With PET-OMat-S (machine-learned potential), we obtain for CoRhBaSb2 (space group No. 119) a Hill shear modulus of 17.53 GPa, an isotropic Young's modulus in the Voigt–Reuss–Hill (VRH) scheme of 46.58 GPa, an elastic stiffness constant C11 of 96.37 GPa, an elastic stiffness constant C12 of 27.96 GPa, an elastic stiffness constant C13 of 41.89 GPa and an elastic stiffness constant C33 of 39.88 GPa.
With MACE-MPA-0 (machine-learned potential), we obtain for TiSr2GeO6 (space group No. 225) a Hill shear modulus of 111.4 GPa, an isotropic Young's modulus in the Voigt–Reuss–Hill (VRH) scheme of 273.5 GPa, a ν_VRH of 0.228, a polycrystalline P-wave velocity of 7.559 km/s, a speed of sound (shear waves, polycrystal) of 4.487 km/s and a Debye temperature ΘD from the average sound velocity of 650.5 K.
With PET-OMat-S (machine-learned potential), we obtain for Ba3SrHf2S8 (space group C2) a Hill shear modulus of 10.87 GPa, an isotropic Young's modulus in the Voigt–Reuss–Hill (VRH) scheme of 28.86 GPa, a ν_VRH of 0.328, a polycrystalline P-wave velocity of 3.159 km/s, a speed of sound (shear waves, polycrystal) of 1.599 km/s and a Debye temperature ΘD from the average sound velocity of 169.8 K.
Calculations on GaInZn3Se6 (space group No. 160) with DFT-PBEsol yield a Hill shear modulus of 20.05 GPa, an isotropic Young's modulus in the Voigt–Reuss–Hill (VRH) scheme of 53.60 GPa, an elastic stiffness constant C11 of 88.04 GPa, an elastic stiffness constant C12 of 46.14 GPa, an elastic stiffness constant C13 of 34.24 GPa and an elastic stiffness constant C33 of 87.91 GPa.
Calculations on SiSbSe3 (space group No. 148) with SevenNet-0+D3(BJ) (machine-learned potential) yield a Hill shear modulus of 11.98 GPa, an isotropic Young's modulus in the Voigt–Reuss–Hill (VRH) scheme of 30.91 GPa, an elastic stiffness constant C11 of 57.56 GPa, an elastic stiffness constant C12 of 23.33 GPa, an elastic stiffness constant C13 of 11.74 GPa and an elastic stiffness constant C33 of 29.39 GPa.
With MACE-MPA-0 (machine-learned potential), we obtain for Nb3HfC2N2 (space group No. 156) a Hill shear modulus of 113.3 GPa, an isotropic Young's modulus in the Voigt–Reuss–Hill (VRH) scheme of 295.5 GPa, an elastic stiffness constant C11 of 396.8 GPa, an elastic stiffness constant C12 of 153.0 GPa, an elastic stiffness constant C13 of 175.1 GPa and an elastic stiffness constant C33 of 472.4 GPa.
With PET-OMAD-S+D3(BJ) (machine-learned potential), we obtain for MgCaAsCl (space group No. 166) a Hill shear modulus of 23.29 GPa, an isotropic Young's modulus in the Voigt–Reuss–Hill (VRH) scheme of 59.20 GPa, an elastic stiffness constant C11 of 89.00 GPa, an elastic stiffness constant C12 of 40.30 GPa, an elastic stiffness constant C13 of 34.82 GPa and an elastic stiffness constant C33 of 37.93 GPa.
With DFT-PBEsol, we obtain for SrGeV2O8 (space group No. 147) a Hill shear modulus of 30.24 GPa, an isotropic Young's modulus in the Voigt–Reuss–Hill (VRH) scheme of 70.17 GPa, an elastic stiffness constant C11 of 66.88 GPa, an elastic stiffness constant C12 of -8.87 GPa and an elastic stiffness constant C13 of 34.69 GPa.
Calculations on HfZnN2 (space group No. 122) with DFT-PBEsol yield a Hill shear modulus of 48.40 GPa, an isotropic Young's modulus in the Voigt–Reuss–Hill (VRH) scheme of 131.6 GPa, an energy relative to the P3m1 phase of 117.0 meV atom⁻¹, a ν_VRH of 0.359 and a polycrystalline P-wave velocity of 5.087 km/s.
With vdW-DF2, we obtain for BaSiTeO6 (space group P-6c2) a Hill shear modulus of 47.59 GPa, an isotropic Young's modulus in the Voigt–Reuss–Hill (VRH) scheme of 122.9 GPa, an elastic stiffness constant C11 of 212.8 GPa, an elastic stiffness constant C12 of 95.31 GPa and an elastic stiffness constant C13 of 45.70 GPa.
Calculations on ZnCoEr (space group No. 74) with PET-OMat-S (machine-learned potential) yield a Hill shear modulus of 37.53 GPa, an isotropic Young's modulus in the Voigt–Reuss–Hill (VRH) scheme of 100.2 GPa, a ν_VRH of 0.335, a polycrystalline P-wave velocity of 3.936 km/s, a speed of sound (shear waves, polycrystal) of 1.959 km/s and a Debye temperature ΘD from the average sound velocity of 257.1 K.
Calculations on GeSbSe3 (space group R-3) with DFT (LDA) yield a Hill shear modulus of 18.36 GPa, an isotropic Young's modulus in the Voigt–Reuss–Hill (VRH) scheme of 46.83 GPa, an elastic stiffness constant C11 of 84.84 GPa, an elastic stiffness constant C12 of 30.34 GPa, an elastic stiffness constant C13 of 19.19 GPa and an elastic stiffness constant C33 of 36.82 GPa.
With DFT-PBEsol, we obtain for Y4Sr2BaO9 (space group No. 146) a Hill shear modulus of 48.72 GPa, an isotropic Young's modulus in the Voigt–Reuss–Hill (VRH) scheme of 128.3 GPa, an elastic stiffness constant C11 of 198.8 GPa, an elastic stiffness constant C12 of 97.41 GPa, an elastic stiffness constant C13 of 61.46 GPa and an elastic stiffness constant C33 of 209.8 GPa.
Calculations on Zn2Sc (space group No. 191) with PET-MAD-S 1.6 (machine-learned potential) yield a Hill shear modulus of 46.48 GPa, an isotropic Young's modulus in the Voigt–Reuss–Hill (VRH) scheme of 115.6 GPa, an elastic stiffness constant C11 of 160.0 GPa, an elastic stiffness constant C12 of 43.04 GPa, an elastic stiffness constant C13 of 43.34 GPa and an elastic stiffness constant C33 of 107.1 GPa.
Calculations on RhTlF6 (space group No. 148) with PET-MAD-S 1.6+D3(BJ) (machine-learned potential) yield a Hill shear modulus of 24.08 GPa, an isotropic Young's modulus in the Voigt–Reuss–Hill (VRH) scheme of 62.65 GPa, an elastic stiffness constant C11 of 78.45 GPa, an elastic stiffness constant C12 of 27.95 GPa, an elastic stiffness constant C13 of 45.26 GPa and an elastic stiffness constant C33 of 84.13 GPa.
With DFT-PBEsol, we obtain for SnPbAuCl7 (space group P1) a Hill shear modulus of 7.73 GPa, an isotropic Young's modulus in the Voigt–Reuss–Hill (VRH) scheme of 19.49 GPa, a ν_VRH of 0.261, a polycrystalline P-wave velocity of 2.255 km/s and a speed of sound (shear waves, polycrystal) of 1.283 km/s.
Calculations on MoTiC (space group No. 157) with PET-OMat-S (machine-learned potential) yield a Hill shear modulus of 106.5 GPa, an isotropic Young's modulus in the Voigt–Reuss–Hill (VRH) scheme of 277.3 GPa, an elastic stiffness constant C11 of 371.0 GPa, an elastic stiffness constant C12 of 161.0 GPa, an elastic stiffness constant C13 of 165.7 GPa and an elastic stiffness constant C33 of 376.0 GPa.
Calculations on Au3RbS2 (space group No. 164) with PET-MAD-S 1.6+D3(BJ) (machine-learned potential) yield a Hill shear modulus of 6.43 GPa, an isotropic Young's modulus in the Voigt–Reuss–Hill (VRH) scheme of 17.27 GPa, an elastic stiffness constant C11 of 26.88 GPa, an elastic stiffness constant C12 of 18.88 GPa, an elastic stiffness constant C13 of 12.52 GPa and an elastic stiffness constant C33 of 24.31 GPa.
Calculations on V3ScO6 (space group No. 146) with MACE-MPA-0 (machine-learned potential) yield a Hill shear modulus of 68.50 GPa, an isotropic Young's modulus in the Voigt–Reuss–Hill (VRH) scheme of 183.5 GPa, a max. Γ phonon freq. (computed cell) of 681.3 cm-1, an excess enthalpy over a mechanical mixture of R-3c V2O3 and R-3c Sc2O3 of 9.306 meV atom⁻¹, a ν_VRH of 0.339 and a polycrystalline P-wave velocity of 7.958 km/s.
Calculations on AlGa4ScN6 (space group No. 156) with PET-OMAD-S (machine-learned potential) yield a Hill shear modulus of 79.33 GPa, an isotropic Young's modulus in the Voigt–Reuss–Hill (VRH) scheme of 206.4 GPa, an elastic stiffness constant C11 of 312.6 GPa, an elastic stiffness constant C12 of 113.4 GPa, an elastic stiffness constant C13 of 88.61 GPa and an elastic stiffness constant C33 of 351.9 GPa.
With SevenNet-l3i5 (machine-learned potential), we obtain for CsIBr6 (space group No. 166) a Hill shear modulus of 3.03 GPa, an isotropic Young's modulus in the Voigt–Reuss–Hill (VRH) scheme of 7.94 GPa, an elastic stiffness constant C11 of 7.95 GPa, an elastic stiffness constant C12 of 4.57 GPa, an elastic stiffness constant C13 of 5.73 GPa and an elastic stiffness constant C33 of 21.37 GPa.
Calculations on Bi6Ga5In (space group No. 156) with DFT-PBEsol yield a Hill shear modulus of 15.84 GPa, an isotropic Young's modulus in the Voigt–Reuss–Hill (VRH) scheme of 42.01 GPa, an elastic stiffness constant C11 of 63.43 GPa, an elastic stiffness constant C12 of 31.33 GPa, an elastic stiffness constant C13 of 25.64 GPa and an elastic stiffness constant C33 of 70.07 GPa.
With PET-OMAD-S (machine-learned potential), we obtain for InIrRuHf (space group No. 216) a Hill shear modulus of 102.6 GPa, an isotropic Young's modulus in the Voigt–Reuss–Hill (VRH) scheme of 263.6 GPa, an elastic stiffness constant C11 of 317.7 GPa, an elastic stiffness constant C12 of 146.8 GPa, an elastic stiffness constant C44 of 116.0 GPa and a ν_VRH of 0.284.
Calculations on ZrCd6O8 (space group No. 225) with DFT-PBEsol yield a Hill shear modulus of 43.37 GPa, an isotropic Young's modulus in the Voigt–Reuss–Hill (VRH) scheme of 116.6 GPa, an elastic stiffness constant C11 of 181.9 GPa, an elastic stiffness constant C12 of 96.42 GPa, an elastic stiffness constant C44 of 43.80 GPa and a ν_VRH of 0.344.
With PET-OMat-S (machine-learned potential), we obtain for CoRh3Ca2 (space group No. 166) a Hill shear modulus of 44.10 GPa, an isotropic Young's modulus in the Voigt–Reuss–Hill (VRH) scheme of 116.3 GPa, an elastic stiffness constant C11 of 180.9 GPa, an elastic stiffness constant C12 of 72.33 GPa, an elastic stiffness constant C13 of 69.53 GPa and an elastic stiffness constant C33 of 175.8 GPa.
Calculations on monocalcium gallate (space group No. 63) with MACE-MPA-0 (machine-learned potential) yield a Hill shear modulus of 82.54 GPa, an isotropic Young's modulus in the Voigt–Reuss–Hill (VRH) scheme of 211.0 GPa, a ν_VRH of 0.278, a polycrystalline P-wave velocity of 7.074 km/s, a speed of sound (shear waves, polycrystal) of 3.920 km/s and a Debye temperature ΘD from the average sound velocity of 589.0 K.
Calculations on HgCs2Cl (space group No. 63) with PET-OMat-S (machine-learned potential) yield a Hill shear modulus of 2.92 GPa, an isotropic Young's modulus in the Voigt–Reuss–Hill (VRH) scheme of 7.75 GPa, a ν_VRH of 0.328, a polycrystalline P-wave velocity of 1.649 km/s, a speed of sound (shear waves, polycrystal) of 0.834 km/s and a Debye temperature ΘD from the average sound velocity of 75.72 K.
With GFN1-xTB (tight binding), we obtain for Ga6PAs5 (space group No. 21) a Hill shear modulus of 30.38 GPa, an isotropic Young's modulus in the Voigt–Reuss–Hill (VRH) scheme of 77.63 GPa, a ν_VRH of 0.278, an empirical-model Hv of 4.588 GPa, a polycrystalline P-wave velocity of 4.534 km/s and a speed of sound (shear waves, polycrystal) of 2.516 km/s.
Calculations on ordered Hg0.75Zn0.25S (space group No. 160) with SevenNet-0 (machine-learned potential) yield a Hill shear modulus of 13.77 GPa, an isotropic Young's modulus in the Voigt–Reuss–Hill (VRH) scheme of 37.86 GPa, an elastic stiffness constant C11 of 71.04 GPa, an elastic stiffness constant C12 of 40.69 GPa, an elastic stiffness constant C13 of 35.61 GPa and an elastic stiffness constant C33 of 87.96 GPa.
Calculations on ScZrP2 (space group P4/mmm) with SevenNet-0 (machine-learned potential) yield a Hill shear modulus of 51.48 GPa, an isotropic Young's modulus in the Voigt–Reuss–Hill (VRH) scheme of 135.4 GPa, an elastic stiffness constant C11 of 187.9 GPa, an elastic stiffness constant C12 of 127.4 GPa, an elastic stiffness constant C13 of 54.03 GPa and an elastic stiffness constant C33 of 253.2 GPa.
With PET-OMat-S (machine-learned potential), we obtain for InZnTiHf (space group No. 99) a Hill shear modulus of 42.31 GPa, an isotropic Young's modulus in the Voigt–Reuss–Hill (VRH) scheme of 111.0 GPa, an elastic stiffness constant C11 of 135.5 GPa, an elastic stiffness constant C12 of 78.10 GPa, an elastic stiffness constant C13 of 82.05 GPa and an elastic stiffness constant C33 of 127.2 GPa.
Calculations on KCsSeS (space group No. 156) with PET-MAD-S 1.6 (machine-learned potential) yield a Hill shear modulus of 8.71 GPa, an isotropic Young's modulus in the Voigt–Reuss–Hill (VRH) scheme of 22.14 GPa, an elastic stiffness constant C11 of 29.37 GPa, an elastic stiffness constant C12 of 15.25 GPa, an elastic stiffness constant C13 of 8.94 GPa and an elastic stiffness constant C33 of 23.04 GPa.